Calculated properties

Task: estimate the GGA-PBEsol result for the (100) surface of InAlSb2 [P-4m2] (6.7 Å film) (remark: doubtful).
Answer: work function φ 4.70 eV

Task: estimate the SevenNet-0 (machine-learned potential) result for Pt substituting for Pd (site 6 of 7) in Pd13B2 [P-1] (1 in 26).
Answer: energy of substitution -0.05 eV